DFT results

With PET-OMAD-S (machine-learned potential), we obtain for Be₂Pb₂AsP₃ [R3m] an incompressibility of 64 GPa. Calculations on SnGe₂SeTe₂ [P3m1] with PET-OMAD-S (machine-learned potential) yield a cell volume per atom of 26.3 Å³ per atom. With DFT-r2SCAN, we obtain for the neutral V_N defect (site 8 of 8) in ZrSi₂N₄ [Pm] (28-site supercell) a calculated energy of the lowest unoccupied state relative to the highest occupied state of 0.000 eV. With DFT-r2SCAN, we obtain for the (001) surface of Ta2NbSi6 [C222] (6.6 Å film) (remark: doubtful: it includes the strain energy of another functional's geometry) an E_surf of 2.51 J m-2. Calculations on the neutral V_Si defect in Si (vs. pure elements, 32 atoms/cell) with DFT-PBEsol (remark: doubtful: it includes the strain energy of another functional's geometry) yield a defect formation energy of 3.85 eV. In experiments on Si (diamond, Fd-3m), the vacancy formation energy is 3.85 eV. Calculations on the (010) surface of SiCO4 [Cc] (11.7 Å film) with MACE-MPA-0 (machine-learned potential) yield an E_surf of 0.51 J m-2. Calculations on Zn₂InAl₂GaO₈ [Cm] with DFT-PBE yield a cell volume per atom of 11.1 Å³ per atom. With DFT-PBE, we obtain for Ga substituting for Ge in WGe2 [I4/mmm] (1 in 18) a substitution energy E_sub of -0.22 eV. With DFT-PBEsol, we obtain for the (010) surface plane of HfTiN [Cmmm] (7.5 Å thin film) an E_vac − EF of 3.64 eV. Calculations on the neutral Mgᵢ defect in MgHgSe₂ [P3m1] (36-site supercell) with DFT-PBEsol yield a calculated maximum bandgap in the neighbourhood of the Fermi energy of 0.560 eV and a calculated energy of the lowest unoccupied state relative to the highest occupied state of 0.560 eV. With PET-OMAD-S (machine-learned potential), we obtain for SnGeSi₄ [Imm2] a formation energy of 0.08 eV per atom. Calculations on the neutral V_Ga defect in α-AgGaO₂ [R3̄m] (28-site supercell) with DFT-PBEsol (remark: doubtful) yield a total magnetic moment per cell of 0.306 Bohr magnetons and a highest spin moment of any atom of 0.025 Bohr magnetons. Calculations on Al₃GaN₂P₂ [Pm] with DFT-PBEsol yield a calculated energy gap of 0.00 eV. With DFT (LDA), we obtain for the (010) surface of Nb2O5 [Pmmn] (6.4 Å film) an electron affinity (EA) of 4.40 eV. When Nb2O5 (phase not stated) is measured, the electron affinity is 4.33 eV. Calculations on TiSn₃S₄TeSe₃ [R3m] with DFT (LDA) yield a cell volume per atom of 24.0 Å³ per atom. Calculations on the neutral V_Te defect in a sheet of MoSeTe (36-site supercell) with DFT-PBE (remark: doubtful) yield a VBM depth below vacuum of 5.48 eV.